Simulation summary

ωB97X-D3(BJ) run on saddle point for the gas-phase GeCl3I + HI → GeCl2I2 + HCl protonolysis reaction, singlet path finished: r(Ge–Cl) for the bond being broken = 2.39 Å, Mayer bond order for the Ge-Cl bond being cleaved = 0.61, r(H–I) for the bond being broken = 1.96 Å, Mayer bond order for the H-I bond being cleaved = 0.40, Ge-I distance (forming bond) = 2.82 Å, Mayer's bond order for the nascent germanium-iodine bond = 0.64